{"formula": "HgTiN₂", "sg": "P3m1, No. 156", "case": "substitutional silicon on the nitrogen site (4-fold site), sublattice concentration 1/18", "xc": "MACE-MPA-0 (machine-learned potential)", "substitution energy E_sub [eV]": 2.87}
{"formula": "WSSe", "sg": "R3m", "case": "sheet, 5 layers", "xc": "SevenNet-l3i5+D3(BJ) (machine-learned potential)", "cleaving energy [J/m²]": 0.61}
{"formula": "MgZn2CdO4", "sg": "Pm", "xc": "r2SCAN", "mean Zn–neighbor distance (4 nearest neighbors) [angstrom]": 1.991, "mean Cd–neighbor distance (4 nearest neighbors) [angstrom]": 2.177}
{"formula": "(112̄0) Si₂CGe surface", "sg": "P3m1, No. 156", "case": "6.9 Å thick film", "xc": "PET-MAD-S 1.6 (machine-learned potential)", "surface formation energy [J/m²]": 0.50}
{"formula": "ordered Ge₀.₅Si₀.₅O₂", "sg": "C2, No. 5", "case": "substitutional phosphorus on the oxygen site (site 2 of 5), sublattice concentration 1/24", "xc": "PBE", "calculated maximum gap around the Fermi energy [eV]": 1.563, "calculated E_LUMO − E_HOMO [eV]": 1.385}
{"formula": "(010) GaAl₂P₂As surface", "sg": "Imm2, No. 44", "case": "11.7 Å thick film", "xc": "PBEsol", "ionization energy [eV]": 5.32}
{"formula": "AlF₃", "sg": "Pm3̄m, No. 221", "case": "neutral fluorine vacancy, 32-atom host supercell", "xc": "revPBE", "remark": "doubtful", "total spin magnetic moment of the cell [μB]": 1}
{"formula": "ordered Hf₀.₅Zr₀.₅TiMoN₃", "sg": "Pm, No. 6", "xc": "r2SCAN", "mean Zr–neighbor distance (6 nearest neighbors) [angstrom]": 2.221, "mean Hf–neighbor distance (6 nearest neighbors) [angstrom]": 2.187}
{"formula": "Cs", "case": "(110) surface slab, with a thickness of about 8 Å", "xc": "r2SCAN+D3(BJ)", "work function φ [eV]": 1.99}
{"formula": "ordered Hf₀.₅Zr₀.₅Se₁.₅Te₀.₅", "sg": "Pm, No. 6", "case": "atomically thin sheet, N = 2 layers", "xc": "PBE+D3(BJ)", "work function φ [eV]": 4.95}
{"formula": "ordered ZnSn₀.₅Ge₀.₅O₃", "sg": "R3, No. 146", "case": "neutral germanium vacancy, 40-atom host supercell", "xc": "PBE", "mean outward displacement of first-shell atoms from the defect site [angstrom]": 0.191, "largest displacement magnitude among host-lattice atoms [angstrom]": 0.389}
{"formula": "ordered In₀.₅Ga₀.₅P₀.₅As₀.₅", "sg": "R3m, No. 160", "case": "substitutional tin on the phosphorus site (next to 1 Ga and 3 In), sublattice concentration 1/8", "xc": "RPBE", "remark": "doubtful: it includes the strain energy of another functional's geometry", "substitution energy E_sub [eV]": 1.82}
{"formula": "D019 YAl₃", "case": "neutral aluminum interstitial, 24-atom host supercell", "xc": "PBEsol", "N(E) within ~0.4 eV of EF [states/eV per atom]": 0.303}
{"formula": "(112̄0) HgInAlO₄ surface", "sg": "R3m, No. 160", "case": "8.4 Å thick film", "xc": "PBEsol+D3(BJ)", "electron affinity (EA) [eV]": 5.05}
{"formula": "In₃Ga₂Al₃P₃N₅", "sg": "Cm, No. 8", "xc": "vdW-DF", "calculated Eg [eV]": 0.00}
{"formula": "InLiO", "sg": "P4/mmm", "case": "neutral In vacancy, 24-atom cell", "xc": "LDA", "N(E) within ~0.4 eV of EF [states/eV per atom]": 0.203}